Task: estimate the LDA result for CaInSn (P63/mmc) (at p = 1 GPa).
Answer: density of electronic states g(E) within roughly 0.2 eV on either side of the Fermi level 0.350 states/eV per atom

Task: estimate the HSE result for L12 Ni3Sn (Pm-3m) (+1% biaxial strain in the (001) plane) (remark: doubtful: the average over energy may be far from the value at the Fermi level itself, and can even change the other way).
Answer: density of electronic states g(E) within roughly 0.2 eV on either side of the Fermi level 0.363 states/eV per atom

Task: estimate the MS-B86bl result for Sc3NiZn2 (P-3m1) (same cell size and shape as Sc3PtZn2).
Answer: density of electronic states g(E) within roughly 0.2 eV on either side of the Fermi level 0.684 states/eV per atom

Task: estimate the r²SCAN result for InAl4N2P3 (I-4m2).
Answer: density of electronic states g(E) within roughly 0.2 eV on either side of the Fermi level 0.063 states/eV per atom

In experiments on unstrained UAsTe (I4/mmm), the ordered moment is 1.29 μB (for U, neutron diffraction).
Q: What does r²SCAN give for UAsTe (P4/nmm) (+3% biaxial strain in the (001) plane)?
A: The density of electronic states g(E) within roughly 0.2 eV on either side of the Fermi level is 1.159 states/eV per atom, the spin polarization ratio near the Fermi energy is 84.17 %, the maximum site-projected spin moment is 2.441 μB, the strain energy is 17.53 meV/atom and the half-trace of the in-plane stress tensor (compression negative) is 3.453 GPa.

Q: What does GGA-PBEsol give for CaAu5Si2 (Immm) (-1% uniaxial strain along [010])?
A: The density of electronic states g(E) within roughly 0.2 eV on either side of the Fermi level is 0.319 states/eV per atom, the strain energy is 0.887 meV/atom and the axial stress under uniaxial loading (tensile positive) is -1.542 GPa.

Task: estimate the MS2 result for Ti3Pd5 (P4/mmm) (+1.2% uniaxial strain along [100]).
Answer: density of electronic states g(E) within roughly 0.2 eV on either side of the Fermi level 0.626 states/eV per atom

Q: What does HSE06+D3(BJ) give for TaPt2S3Se3 (P3m1)?
A: The density of electronic states g(E) within roughly 0.2 eV on either side of the Fermi level is 0.178 states/eV per atom.

Task: estimate the r²SCAN result for Mn5Si2Al (I4/mmm) (same cell size and shape as Mn5Ga2Al) (remark: doubtful: it relaxed to a cell whose proportions differ from the given one's by over 8%).
Answer: density of electronic states g(E) within roughly 0.2 eV on either side of the Fermi level 0.617 states/eV per atom, spin polarization ratio near the Fermi energy -20.66 %, maximum site-projected spin moment 3.689 μB and orbital part of the moment on the most strongly magnetic element 0.013 μB

Task: estimate the GGA-PBEsol result for Co3CuNi4 (Cm) (-3% biaxial strain parallel to (001)).
Answer: density of electronic states g(E) within roughly 0.2 eV on either side of the Fermi level 1.113 states/eV per atom, spin polarization ratio near the Fermi energy -70.96 %, maximum site-projected spin moment 1.696 μB, strain energy 29.45 meV/atom and half-trace of the in-plane stress tensor (compression negative) -15.78 GPa

Q: What does r²SCAN+D3(BJ) give for 6R-TaSe2 (-0.5% biaxial strain parallel to (0001))?
A: The density of electronic states g(E) within roughly 0.2 eV on either side of the Fermi level is 0.594 states/eV per atom, the strain energy is 0.692 meV/atom and the half-trace of the in-plane stress tensor (compression negative) is -1.028 GPa.

Q: What does r²SCAN give for MgCoCu2B (P4/mmm)?
A: The density of electronic states g(E) within roughly 0.2 eV on either side of the Fermi level is 0.556 states/eV per atom.

Task: estimate the LAK result for Hf3Co4Al (R-3m) (same cell size and shape as Hf3Ru4Al).
Answer: density of electronic states g(E) within roughly 0.2 eV on either side of the Fermi level 0.247 states/eV per atom, spin polarization ratio near the Fermi energy 87.23 % and maximum site-projected spin moment 1.479 μB

Task: estimate the r²SCAN+D4 result for Au3PO4 (I-42m).
Answer: density of electronic states g(E) within roughly 0.2 eV on either side of the Fermi level 0.278 states/eV per atom

Q: What does r²SCAN give for V2Fe3Sn3 (Pmmm) (on the lattice of Mn2Fe3Sn3)?
A: The density of electronic states g(E) within roughly 0.2 eV on either side of the Fermi level is 0.594 states/eV per atom, the spin polarization ratio near the Fermi energy is -19.46 % and the maximum site-projected spin moment is 2.621 μB.

Q: What does r²SCAN+rVV10 give for Sc4AgNi2Zn (R-3m)?
A: The density of electronic states g(E) within roughly 0.2 eV on either side of the Fermi level is 0.685 states/eV per atom.